formula  system  functional  remark  result
clean (0001) surface of β-Si<sub>3</sub>N<sub>4</sub>  Si atom (bonded to 2 H and 2 I) of intact adsorbed SiH2I2, 0.67 nm⁻² coverage  r2SCAN+rVV10  the surface is metastable, as it has a lower form; at best metastable, as a reacted form is lower  minimum Si–H bond length 1.47 angstrom; Si-H bond length (max) 1.48 angstrom; minimum Si–I bond length 2.49 angstrom; Si-I bond length (max) 2.51 angstrom; vertical distance above the highest heavy atom of the adsorbate-free surface 2.9 angstrom
clean (100) facet of the cubic polymorph of TaN (distorted structure)  Si atom (bonded to 2 H and N, and to N of the surface) of intact adsorbed trisilylamine, 0.65 nm⁻² coverage  r2SCAN+rVV10  the thin slab distorts; the surface is metastable, as it has a lower form; at best metastable, as a reacted form is lower; a bond of the surface opens  minimum Si–H bond length 1.49 angstrom; Si-H bond length (max) 1.51 angstrom; r(Si-N) 1.90 angstrom; interatomic distance of the Si-N bond (adsorbate to substrate) 1.81 angstrom; vertical distance above the highest heavy atom of the adsorbate-free surface 1.8 angstrom
clean GaAs(110)  Si atom (in H2ISi; bonded to 2 H and I, and to As of the surface) of reacted SiH2I2 (split into H2ISi (on As) and I (on Ga)), 0.74 nm⁻² coverage  r2SCAN+rVV10  other products may be lower  minimum Si–H bond length 1.48 angstrom; Si-H bond length (max) 1.49 angstrom; r(Si-I) 2.49 angstrom; interatomic distance of the Si-As bond (adsorbate to substrate) 2.33 angstrom; vertical distance above the highest heavy atom of the adsorbate-free surface 1.4 angstrom
bare (110)-oriented tungsten surface  Si atom (in SiH2; bonded to 2 H, and to 3 W of the surface) of reacted SiH3Cl (split into SiH3 (on W) and Cl (on W)), 0.88 nm⁻² coverage  r2SCAN+rVV10  other products may be lower  minimum Si–H bond length 1.48 angstrom; Si-H bond length (max) 1.68 angstrom; distance from Si to the nearest surface W atom 2.49 angstrom; d<sub>max</sub>(Si–W) to the surface 2.56 angstrom; vertical distance above the highest heavy atom of the adsorbate-free surface 1.9 angstrom
GaN(0001) with OH (θ = 3/4) and H<sub>2</sub>O (θ = 1/4) coadsorbed on separate top-layer Ga atoms  Si atom (in SiH3; bonded to 3 H, and to O of the surface) of the adsorbed product of the step O-H* + SiH3(NiPr2) → O-SiH3* + HNiPr2, 0.95 nm⁻² coverage  r2SCAN+rVV10  the slab has an unscreened polarization field; the surface is metastable, as it has a lower form; the product may have lower forms  minimum Si–H bond length 1.48 angstrom; Si-H bond length (max) 1.50 angstrom; interatomic distance of the Si-O bond (adsorbate to substrate) 1.61 angstrom; vertical distance above the highest heavy atom of the adsorbate-free surface 1.5 angstrom
clean m-HfO<sub>2</sub>(-111)  Si atom (bonded to 3 H and N; one of 2 alike) of intact adsorbed trisilylamine, 0.76 nm⁻² coverage  r2SCAN+rVV10  at best metastable, as a reacted form is lower  minimum Si–H bond length 1.48 angstrom; Si-H bond length (max) 1.49 angstrom; r(Si-N) 1.77 angstrom; vertical distance above the highest heavy atom of the adsorbate-free surface 1.7 angstrom